Simulation summary

Ti3Tl2B4 (space group P-3m1), (0001) surface by r2SCAN meta-GGA => work function 4.17 eV
Li2Ti7N8(0001) surface (space group P-3m1) by r2SCAN meta-GGA => work function 2.66 eV
SrRhAl2 (space group Cmcm), (041) surface by r2SCAN meta-GGA => work function 3.41 eV
TiMnCo(121) surface (space group Imma) by r2SCAN meta-GGA => work function 4.24 eV
AlB2-type GdB2(10-11) surface by r2SCAN meta-GGA => work function 2.98 eV
Hf26N35(001) surface (space group C2/m) by r2SCAN meta-GGA => work function 5.52 eV
TaNiP (space group Pnma), (210) surface, no spin by r2SCAN meta-GGA => work function 4.43 eV
Hf2Zr2Hg2C3 (space group R-3m), (0001) surface by r2SCAN meta-GGA => work function 4.10 eV
ScMnCo(011) surface (space group Imma) by r2SCAN meta-GGA => work function 2.89 eV
HfTaCN(10-10) surface (space group P6_3mc) by r2SCAN meta-GGA => work function 3.53 eV
LiNiAl2(11-20) surface (space group P6_3/mmc), without spin polarization by r2SCAN meta-GGA => work function 4.01 eV
FeAlN(110) surface (space group P4/nmm) by r2SCAN meta-GGA => work function 3.38 eV
CsY2Te3 (space group P-3m1), (01-13) surface by r2SCAN+rVV10 => work function 2.41 eV
Zn12As7Te2(511) surface (space group C2/m) by DFT (PBEsol) => work function 5.15 eV
Mg3Pt17Ga4 (space group Pmmm), (321) surface by r2SCAN meta-GGA => work function 4.94 eV
Mn3Al (space group I4/mmm), (100) surface by r2SCAN meta-GGA => work function 4.46 eV
LiTa3Os4(312) surface (space group P4/mmm) by r2SCAN meta-GGA => work function 4.06 eV
MnGa2(001) surface (space group P-1) by r2SCAN meta-GGA => work function 4.19 eV
SmPt3Ge(110) surface (space group P4mm) by r2SCAN meta-GGA => work function 4.14 eV
ScNiGa2(112) surface (space group Cmcm), without spin polarization by r2SCAN meta-GGA => work function 4.28 eV
NaCo8Al6Bi2 (space group P4/mmm), (001) surface by r2SCAN meta-GGA => work function 3.07 eV
V5W3Re10Al2(102) surface (space group I4/mmm) by r2SCAN meta-GGA => work function 4.62 eV
BiGe16Te15(0001) surface (space group R-3m) by r2SCAN+rVV10 => work function 4.54 eV
Zr2In (space group P63/mmc), (10-12) surface by r2SCAN meta-GGA => work function 3.84 eV